Formula	Symmetry	Case	Method	Result
Hf2ZrCB2	P3m1	-	PET-OMat-S (machine-learned potential)	volume 14 Å³/atom
PbGePAs	Cm	-	PET-OMat-S (machine-learned potential)	volume 23 Å³/atom
ordered In0.5Al0.5Sb0.5As0.5	Pm	1:1 superlattice	GGA-PBE	mean distance from As to its 4 nearest neighbours 2.623 Å; mean distance from Sb to its 4 nearest neighbours 2.750 Å
Li2SrTaNbO7	P4/mmm	2:2 superlattice	LDA	electron effective mass 0.39 m_e
half-Heusler MnCoSb	-	-	optB86b-vdW	density of states within about 0.4 eV of the Fermi level 0.641 states/eV per atom; spin polarisation near the Fermi level 68.58 %; largest spin moment on one atom 3.154 μB
ordered Cd0.25Zn0.75Se0.25S0.25Te0.5	P3m1	3:3 superlattice	LDA	calculated band gap 0.0 eV
TiVGe2Si2	P2	2:2 superlattice	r²SCAN	calculated band gap 0.0 eV
Ga2PSb	Cm	-	GGA-PBEsol	formation energy -0.2 eV/atom